Simulation summary

Compound  Space group  System  Functional  Formation energy per atom [eV per atom]
Ge2SbGaTe5  P3m1, No. 156  P3m1 chemical order, 10% hetero-pairs  rev-vdW-DF2  -0.11